[ωB97M-V without VV10//ωB97X-D3(BJ)] gaseous InMe2(SiCl3), name: dimethyl(trichlorosilyl)indium (remark: not checked against measurements): mean static electronic polarizability volume α′ = 19.8 Å^3
[ωB97M-V without VV10//ωB97X-D3(BJ)] gaseous GaH2(OMe), name: dihydrido(methoxo)gallium (remark: not checked against measurements): mean static electronic polarizability volume α′ = 7.07 Å^3
[ωB97M-V without VV10//ωB97X-D3(BJ)] gaseous SnH2(OH2), name: aquadihydridotin (remark: not checked against measurements): mean static electronic polarizability volume α′ = 8.85 Å^3
[ωB97M-V without VV10//ωB97X-D3(BJ)] gaseous As(OEt)3, name: triethoxyarsine (remark: not checked against measurements): mean static electronic polarizability volume α′ = 17.8 Å^3